crystal  symmetry  case  functional  remark  result
ordered PtGe0.5Si0.5  Pm, monoclinic  -  PBEsol  -  D(E) averaged from about 0.4 eV below to about 0.4 eV above E_F 0.266 states/eV per atom
ordered SnS1.5Se0.5  Cm, monoclinic  freestanding sheet, 4-layer  PBE+D3(BJ)  doubtful: the cell may not be fully relaxed  average electron effective mass 0.39 mₑ